DFT results

When B5O3N3 [P-62m] is calculated with a fit to the RPA's screening (on r2SCAN's bands), the inverse range of the screening is 1.40 Å⁻¹. We ran r2SCAN meta-GGA on a (001)-oriented surface of Zn3Si2P2Se4 [I-42d, #122] and found that its surface energy is 0.5 J/m2.